Simulation summary

According to Eliashberg theory (on r2SCAN's linear response, with PBEsol's spin-orbit correction), V6IrSi (space group F4132) has a Sommerfeld coefficient γ in r2SCAN, with any correction for spin-orbit coupling of 24.45 mJ/(mol K²), a superconducting temperature by anisotropic Eliashberg theory in r2SCAN, with any correction for spin-orbit coupling of 2.5 K, an electron-phonon coupling λ of 0.52, a superconducting temperature by isotropic Eliashberg theory of 2.5 K, a spread of the superconducting gap over the Fermi surface in r2SCAN, with any correction for spin-orbit coupling of 16 % and a London penetration depth without defects in r2SCAN, with any correction for spin-orbit coupling of 99 nm. According to Eliashberg theory (on r2SCAN's linear response, with PBEsol's spin-orbit correction), Sn4Ni3 (space group C2/m) has a Sommerfeld coefficient γ in r2SCAN, with any correction for spin-orbit coupling of 7.90 mJ/(mol K²), a superconducting temperature by anisotropic Eliashberg theory in r2SCAN, with any correction for spin-orbit coupling of 0.0 K, an electron-phonon coupling λ of 0.27, a superconducting temperature by isotropic Eliashberg theory in r2SCAN, with any correction for spin-orbit coupling of 0.0 K, a product of λ and the phonons' mean square energy in r2SCAN, with any correction for spin-orbit coupling of 72 meV² and a logarithmic mean energy of the phonons that couple of 14.3 meV.